First-principles data

SiSn [No. 6] by PBE → formation energy from the elements 0.2 eV/atom
BaCl2 [P-62m] by TPSS (remark: doubtful: it includes the strain energy of another functional's geometry) → formation energy from the elements -2.6 eV/atom; vs observed: BaCl2 (Pnma): formation enthalpy -858.6 kJ/mol
SnSi3O8 [No. 3] by SevenNet-0+D3(BJ) (machine-learned potential) → formation energy from the elements -2.4 eV/atom
Al2GeSiO7 [No. 8] by LAK (remark: doubtful: it includes the strain energy of another functional's geometry) → formation energy from the elements -2.8 eV/atom
In3GaSb4 [No. 215] by PET-MAD-S 1.6+D3(BJ) (machine-learned potential) → formation energy from the elements -0.2 eV/atom
orthorhombic InS [Pnnm] by PBEsol → formation energy from the elements -0.5 eV/atom; vs observed: formation enthalpy -140.6 kJ/mol (298 K)
GaAlO3 [R-3] by PBE → formation energy from the elements -2.4 eV/atom
Fe4MnCo2Pt [No. 123] by PET-OMat-S (machine-learned potential) → formation energy from the elements 0.0 eV/atom
Ge3Si3N8 [No. 146] by PBE (remark: doubtful: it includes the strain energy of another functional's geometry) → formation energy from the elements -0.4 eV/atom
Hf2PbSi3N8 [No. 5] by PBEsol (remark: doubtful) → formation energy from the elements -0.9 eV/atom
WGeSi [Cmcm] by LDA (remark: doubtful: it includes the strain energy of another functional's geometry) → formation energy from the elements -0.2 eV/atom
rock-salt vanadium monocarbide by r2SCAN (remark: doubtful: it includes the strain energy of another functional's geometry) → formation energy from the elements -0.6 eV/atom; vs observed: formation enthalpy -105.1 kJ/mol, or -0.5446 eV/atom (B1, 298 K)
β-tin(IV) nitride by PET-OMAD-S+D3(BJ) (machine-learned potential) → formation energy from the elements 0.1 eV/atom
LiCuHf2Se5 [No. 63] by PBE+D3(BJ) → formation energy from the elements -1.1 eV/atom
TiVMo2S8 [P-1] by PET-OMat-S (machine-learned potential) (remark: doubtful: it includes the strain energy of another functional's geometry) → formation energy from the elements -0.8 eV/atom
GaAl2NAs2 [No. 44] by PET-OMAD-S (machine-learned potential) → formation energy from the elements -0.5 eV/atom
aragonite-type lead(II) carbonate by PBEsol (remark: doubtful: it includes the strain energy of another functional's geometry) → formation energy from the elements -1.5 eV/atom; vs observed: formation enthalpy -699.2 kJ/mol (cerussite, 298.15 K)
magnesium chromate(VI) (MgCrO4) [No. 141] by AM05 (remark: doubtful: it includes the strain energy of another functional's geometry) → formation energy from the elements -2.1 eV/atom; vs observed: MgCrO4 (phase not stated): formation enthalpy -2.3 eV/atom
Ti2Mo2CN [I-4m2] by PET-OMat-S (machine-learned potential) → formation energy from the elements -0.6 eV/atom
spinel dizinc stannate [No. 227] by PBE (remark: doubtful: it includes the strain energy of another functional's geometry) → formation energy from the elements -1.4 eV/atom
TaWMo3 [No. 8] by r2SCAN (remark: doubtful: it includes the strain energy of another functional's geometry) → formation energy from the elements -0.1 eV/atom
CuAlNCl [No. 156] by PBE+D3 (remark: doubtful: it includes the strain energy of another functional's geometry) → formation energy from the elements -0.9 eV/atom
TaW3Mo2 [Cm] by r²SCAN+rVV10 (remark: doubtful: it includes the strain energy of another functional's geometry) → formation energy from the elements -0.1 eV/atom
NbSSe [No. 186], two-dimensional (2D) nanosheet, 1-layer by PBE+D3(BJ) → formation energy from the elements -0.9 eV/atom
W2Mo2Se3STe4, two-dimensional (2D) nanosheet by r2SCAN → formation energy from the elements -0.4 eV/atom
MgCdZn2O4 [Cm] by PBE+D3(BJ) (remark: doubtful: it includes the strain energy of another functional's geometry) → formation energy from the elements -1.6 eV/atom
LaYTaNbO8 [No. 5] by AM05 (remark: doubtful: it includes the strain energy of another functional's geometry) → formation energy from the elements -3.2 eV/atom
Ti4N4SO [Cm] by MACE-MPA-0+D3(BJ) (machine-learned potential) → formation energy from the elements -1.6 eV/atom
HfTi3N4 [No. 12] by PBEsol → formation energy from the elements -1.9 eV/atom
HfSnSe2Te2 [No. 6], two-dimensional (2D) nanosheet, 1-layer by MACE-MPA-0 (machine-learned potential) (remark: doubtful: it includes the strain energy of another functional's geometry) → formation energy from the elements -0.6 eV/atom
Co2ZnGe [Fm-3m] by MACE-MPA-0 (machine-learned potential) → formation energy from the elements -0.1 eV/atom
CaBi2O6 [No. 31] by PBEsol → formation energy from the elements -1.3 eV/atom